[rev-vdW-DF2//r2SCAN+rVV10] otherwise H-covered Si(001)-2×1, reaction SiHCl(g) → SiHCl* (addition to dangling bonds; the Si atom bridges the two sites) at the two atoms of one dimer (bare Si and bare Si), 2.36 nm² cell (remark: not checked against measurements; one of the step's bonds has already formed): precursor-state adsorption energy before reaction (negative = bound) = -1.69 eV
[rev-vdW-DF2//r2SCAN+rVV10] a-SiO2 (4.1 OH/nm²), etch step (*O)SiF3 + CF4(g) → *OCF3 + SiF4(g) (CF4 breaking the last Si-O back bond; once the site has reacted with 2 HF), reacting Si initially has nearest neighbors F at 1.56, 1.57 and 1.57 Å and O at 1.60 Å and loses its bond to the one at 1.60 Å, 1.45 nm² cell (remark: not checked against measurements; one patch of a glass that a learned potential made; one site of one small amorphous model; the surface is metastable, as it has a lower form): adsorption energy of the pre-reaction complex (negative if exothermic) = -0.20 eV, overall reaction energy (isolated reactants to isolated products) = 0.07 eV, energy of reaction for the most favourable site examined, with reactants and products at infinite separation = -0.08 eV, ΔE (separated reactants → adsorbed products) = -0.13 eV